Calculated properties

[r²SCAN+rVV10] C19H15ClN4O (space group Cc): hole eff. mass (5° from c) = 8.2 mₑ, hole mass along the b-axis = 14 mₑ, valence-band hole effective mass at an angle of 5° to the reciprocal axis a* = 16 mₑ
[r²SCAN+rVV10] Gd(NO3)3 (space group P21/c): hole mass along the b-axis = 12 mₑ, hole effective mass m_h* normal to the (001) plane = 15 mₑ, a-axis hole effective mass = 33 mₑ
[r²SCAN+rVV10] CsAlP2Se3S4 (space group C2): hole eff. mass (13° from c) = 2.0 mₑ, hole mass along the b-axis = 2.2 mₑ, valence-band hole effective mass at an angle of 13° to the reciprocal axis a* = 3.1 mₑ
[r²SCAN] CsCO2N6 (space group P21/c): hole effective mass at 8° from [10−1] = 3.4 mₑ, hole effective mass at 17° from [101] = 5.0 mₑ
[r²SCAN] Nb3Si(PO4)6 (space group R3): basal-plane hole effective mass = 27 mₑ, m*_h,∥c = 6.4 mₑ
[r²SCAN] Li2CuO2 (space group Immm): a-axis hole effective mass = 0.76 mₑ, m*_h,∥c = 35 mₑ
[r²SCAN+rVV10] TiBrCl3 (space group Pmn21): a-axis hole effective mass = 1.6 mₑ, hole mass along the b-axis = 2.1 mₑ, m*_h,∥c = 5.1 mₑ
[r²SCAN+rVV10] C14H18N2O4S (space group P-1): valence-band hole effective mass at an angle of 13° to the reciprocal axis a* = 8.8 mₑ, effective mass of holes at 13° to the b-axis = 14 mₑ, m_h at 7° to the (001) plane normal = 49 mₑ
[r²SCAN+rVV10] TlYCl6 (space group R-3): basal-plane hole effective mass = 5.7 mₑ, m*_h,∥c = 2.6 mₑ
[r²SCAN] LiCuPa2S5 (space group Cmc21): a-axis hole effective mass = 5.9 mₑ, m*_h,∥c = 8.2 mₑ, hole mass along the b-axis = 16 mₑ
[r²SCAN] Na5SnP3 (space group P21/c): hole mass along the b-axis = 0.54 mₑ, valence-band hole effective mass at an angle of 10° to the reciprocal axis a* = 2.4 mₑ, hole eff. mass (10° from c) = 4.0 mₑ
[r²SCAN+rVV10] Al2SnBr8 (space group C2/m): valence-band hole effective mass at an angle of 2° to the reciprocal axis a* = 1.3 mₑ, hole mass along the b-axis = 5.4 mₑ, hole eff. mass (2° from c) = 12 mₑ
[r²SCAN+U] Sr3CaCoO6 (space group R-3c): basal-plane hole effective mass = 3.2 mₑ, m*_h,∥c = 3.4 mₑ
[r²SCAN+U+rVV10] TlSnVI6 (space group P312): basal-plane hole effective mass = 3.7 mₑ, m*_h,∥c = 19 mₑ
[r²SCAN] PbB5O7F3 (space group Cmc21): m*_h,∥c = 1.4 mₑ, hole mass along the b-axis = 3.4 mₑ, a-axis hole effective mass = 4.2 mₑ
[r²SCAN+U] AgCrP2O7 (space group P21/c): valence-band hole effective mass at an angle of 10° to the reciprocal axis a* = 4.6 mₑ, hole eff. mass (10° from c) = 7.6 mₑ, hole mass along the b-axis = 14 mₑ
[r²SCAN+rVV10] BiCdO2F (space group P21/m): hole mass along the b-axis = 1.1 mₑ, hole effective mass at 8° from [101] = 1.9 mₑ, hole eff. mass (24° from a) = 3.0 mₑ
[r²SCAN+rVV10] Cs3Rb3Te2Se4 (space group P-62m): basal-plane hole effective mass = 39 mₑ, m*_h,∥c = 0.78 mₑ
[r²SCAN+U] Mg2FeTaO6 (space group P21/m): hole mass along the b-axis = 2.7 mₑ, hole eff. mass (17° from a) = 4.7 mₑ, m_h at 17° to the (001) plane normal = 14 mₑ
[r²SCAN] Ba5Gd8Zn4O21 (space group I4/m): basal-plane hole effective mass = 3.0 mₑ, m*_h,∥c = 0.60 mₑ
[r²SCAN+rVV10] Cs3Tb3PuS8 (space group R-3m): basal-plane hole effective mass = 1.3 mₑ, m*_h,∥c = 10 mₑ
[r²SCAN] Pm(CN2)Cl (space group P21/m): hole eff. mass (11° from a) = 1.5 mₑ, hole mass along the b-axis = 5.6 mₑ, m_h at 11° to the (001) plane normal = 11 mₑ
[r²SCAN+rVV10] Rb3LaPu2Se6 (space group C2/m): hole eff. mass (4° from a) = 0.76 mₑ, hole mass along the b-axis = 2.1 mₑ, m_h at 4° to the (001) plane normal = 11 mₑ
[r²SCAN+rVV10] C13H14N4S (space group Pc): hole eff. mass (5° from a) = 49 mₑ
[r²SCAN+rVV10] Rb2CuAuBr6 (space group I4/mmm): basal-plane hole effective mass = 0.21 mₑ, m*_h,∥c = 0.75 mₑ
[r²SCAN+U] KNi(SO4)F (space group Pna21): a-axis hole effective mass = 3.2 mₑ, m*_h,∥c = 7.5 mₑ, hole mass along the b-axis = 16 mₑ
[r²SCAN] Ca8H2As4O (space group I4/mmm): basal-plane hole effective mass = 1.6 mₑ, m*_h,∥c = 0.32 mₑ
[r²SCAN+rVV10] Cs3TlIn2Br6 (space group C2/m): hole eff. mass (14° from a) = 2.3 mₑ, hole mass along the b-axis = 3.4 mₑ, m_h at 14° to the (001) plane normal = 11 mₑ
[r²SCAN] DyAgZrS4 (space group Imma): a-axis hole effective mass = 0.28 mₑ, m*_h,∥c = 0.80 mₑ, hole mass along the b-axis = 2.2 mₑ
[r²SCAN] Hf3Ni4Bi2Sb2 (space group I-42m): basal-plane hole effective mass = 0.38 mₑ, m*_h,∥c = 46 mₑ
[r²SCAN+rVV10] Cs2FeAlSe4 (space group C2): hole effective mass at 6° from [10−1] = 2.5 mₑ, hole effective mass at 9° from [101] = 4.9 mₑ, hole mass along the b-axis = 10 mₑ
[r²SCAN+U+rVV10] Tl2MnUCl8 (space group P2/m): hole effective mass along [10−1] = 6.9 mₑ, hole mass along the b-axis = 14 mₑ, hole effective mass at 10° from [101] = 29 mₑ